Simulation summary

When SiAs (silicon monoarsenide) in P6_3/mmc, No. 194 is calculated with r2SCAN+rVV10, the bulk modulus B is 38 GPa.
We ran DFT (PBEsol) on Ba2AlGe2 in C2/m, No. 12 and found that its bulk modulus B is 34 GPa.
We ran DFT (r2SCAN) on NaAu9Zn3 in C2/m, No. 12 and found that its bulk modulus B is 116 GPa.
We ran r2SCAN+rVV10 on Rb3Nb(O2)4 (rubidium tetraperoxoniobate) in I-42m, No. 121 and found that its bulk modulus B is 39 GPa.
We ran r2SCAN+rVV10 on CaEu2Zn in P4/mmm, No. 123 and found that its bulk modulus B is 23 GPa.
We ran DFT (r2SCAN) on BaMg3Ga2 in C2/m, No. 12 and found that its bulk modulus B is 39 GPa.
When TiV2 in I4/mmm, No. 139 is calculated with r2SCAN+rVV10, the bulk modulus B is 118 GPa.
We ran DFT (r2SCAN) on WZn3 in Pm-3m, No. 221 and found that its bulk modulus B is 166 GPa.
We ran DFT (r2SCAN) on AuScO2 in R-3m, No. 166 and found that its bulk modulus B is 150 GPa.
When Sn2SbTe4 in C2/m, No. 12 is calculated with r2SCAN+rVV10, the bulk modulus B is 36 GPa.
We ran DFT (r2SCAN) on GdIn3 in Pm-3m, No. 221 and found that its bulk modulus B is 59 GPa.
When ZrTa3N6 in P21/m is calculated with DFT (r2SCAN), the bulk modulus B is 324 GPa.
When Cd3(BO3)2 (cadmium orthoborate) in P-1, No. 2 is calculated with r2SCAN+rVV10, the bulk modulus B is 116 GPa.
When SrMg2Cu9 in P6_3/mmc, No. 194 is calculated with DFT (r2SCAN), the bulk modulus B is 98 GPa.
We ran DFT (r2SCAN) on BaSrLuBiO6 in Pc, No. 7 and found that its bulk modulus B is 132 GPa.
We ran DFT (r2SCAN) on ZrTaCo4 in F-43m and found that its bulk modulus B is 199 GPa.
When Ba4Hf3O10 in I4/mmm is calculated with DFT (r2SCAN), the bulk modulus B is 143 GPa.
When Pt3S4 in R-3m, No. 166 is calculated with r2SCAN+rVV10, the bulk modulus B is 68 GPa.
We ran DFT (r2SCAN) on Th4Ni2InGe4 in C2/m, No. 12 and found that its bulk modulus B is 97 GPa.
We ran r2SCAN+rVV10 on FeAl31Bi16P16 in C2, No. 5 and found that its bulk modulus B is 66 GPa.
We ran DFT (r2SCAN) on Mn2Ga3 in P4/m, No. 83 and found that its bulk modulus B is 90 GPa.
We ran DFT (r2SCAN) on TiNb3Ni12 in Pmm2, No. 25 and found that its bulk modulus B is 226 GPa.
We ran DFT (r2SCAN) on Hf4Mn2In5 in Pbam, No. 55 and found that its bulk modulus B is 95 GPa.
When VMnCoGa in F-43m, No. 216 is calculated with DFT (r2SCAN), the bulk modulus B is 89 GPa.
We ran r2SCAN+rVV10 on Hg4CdTe4Se in I-4, No. 82 and found that its bulk modulus B is 45 GPa.
When LiSbO3 (lithium metaantimonate) in Pnna, No. 52 is calculated with DFT (r2SCAN), the bulk modulus B is 116 GPa.
When Tl4TeCl2 in I-42d, No. 122 is calculated with r2SCAN+rVV10, the bulk modulus B is 25 GPa.
We ran r2SCAN+rVV10 on YCuTeS in P2_1/c, No. 14 and found that its bulk modulus B is 73 GPa.
We ran DFT (r2SCAN) on BaCu8Si4 in I4/mcm and found that its bulk modulus B is 123 GPa.
When Mg3TiO2(BO3)2 in Pmc2_1, No. 26 is calculated with DFT (r2SCAN), the bulk modulus B is 147 GPa.
We ran DFT (r2SCAN) on MgV3O9 in C2/c, No. 15 and found that its bulk modulus B is 28 GPa.
When La2Ni2Zn in Immm, No. 71 is calculated with DFT (r2SCAN), the bulk modulus B is 74 GPa.